Calculated properties

PBEsol on HSE06 geometries predicts that the (O$_\text{i}$ + Zr$_\text{Hf}$) complex in monoclinic hafnia (charge -1, spin 1/2, about C1 symmetry, nucleus: Hf with 7 O at 2.05 to 2.24 Å, 3.18 Å from the atom with the most spin) (remark: this charge is never the stable one) has a local spin population from Voronoi analysis of -0.003 electrons.

hybrid DFT (HSE06) gives Pt$_\text{Si}$ in 3C-silicon carbide (3C polytype, charge 0, spin 1, about Cs symmetry, nucleus: Pt with 4 C at 2.04 to 2.05 Å, part of the defect and with the most spin) (remark: the ground state is unsure) a local spin population from Voronoi analysis of 0.597 electrons, a s contribution to the site's PAW-sphere spin magnetisation of -0.003 electrons, an integrated p spin density inside the atomic PAW sphere of 0.057 electrons and a d-projected spin magnetization within the atom's PAW sphere of 0.362 electrons.

PBEsol on HSE06 geometries gives La on Zr's site next to interstitial H in monoclinic ZrO2 (P21/c) (charge +1, spin 1/2, about C1 symmetry, nucleus: La with 7 O at 2.29 to 2.45 Å and 1 H at 2.86 Å, part of the defect, 2.35 Å from the atom with the most spin) (remark: a lower, rearranged state exists) a local spin population from Voronoi analysis of 0.029 electrons.

PBEsol on HSE06 geometries predicts that the (Bi$_\text{Si}$ + Au$_\text{Si}$) complex in diamond cubic silicon (No. 227) (charge +1, spin 3/2, about C3v symmetry, nucleus: Si with 4 Si at 2.35 to 2.36 Å, 5.69 Å from the atom with the most spin, mean of 3 alike) (remark: the ground state is unsure; not a gapped ground state in this method) has a local spin population from Voronoi analysis of 0.037 electrons.

DD-PBE0 on HSE06 geometries gives Al on La's site next to N on O's site in hexagonal La2O3 (P-3m1) (charge +2, spin 1/2, on the O site with 4 La at a mean 2.39 Å, about C1 symmetry, nucleus: La with 7 O at 2.39 to 2.75 Å, 5.42 Å from the atom with the most spin) a local spin population from Voronoi analysis of 0.001 electrons.

hybrid DFT (HSE06) gives the (Ti$_\text{Si}$ + Si$_\text{N}$) complex in β-silicon nitride (No. 176) (charge +2, spin 3/2, on the N site with 3 Si at a mean 1.74 Å, about Cs symmetry, nucleus: Ti with 5 N at 2.34 to 2.75 Å and 3 Si at 2.56 to 2.66 Å, part of the defect and with the most spin) (remark: the ground state is unsure) a local spin population from Voronoi analysis of 2.160 electrons, a s contribution to the site's PAW-sphere spin magnetisation of 0.019 electrons, an integrated p spin density inside the atomic PAW sphere of 0.019 electrons and a d-projected spin magnetization within the atom's PAW sphere of 1.846 electrons.

hybrid DFT (HSE06) predicts that the (Y$_\text{Hf}$ + Al$_\text{Si}$) complex in hafnon (hafnium silicate) (charge -1, spin 1/2, about Cs symmetry, nucleus: Hf with 8 O at 2.02 to 2.30 Å, 4.47 Å from the atom with the most spin) has a local spin population from Voronoi analysis of -0.001 electrons and a d-projected spin magnetization within the atom's PAW sphere of -0.001 electrons.

r²SCAN on HSE06 geometries gives the (Y$_\text{Hf}$ + Ga$_\text{Hf}$) complex in ordered Hf$_{0.5}$Zr$_{0.5}$O$_2$ (No. 7) (polar orthorhombic phase, Hf and Zr in alternate (001) planes, charge -1, spin 1/2, about C1 symmetry, nucleus: Hf with 7 O at 2.05 to 2.24 Å, 3.64 Å from the atom with the most spin) (remark: a lower, rearranged state exists) a local spin population from Voronoi analysis of -0.003 electrons.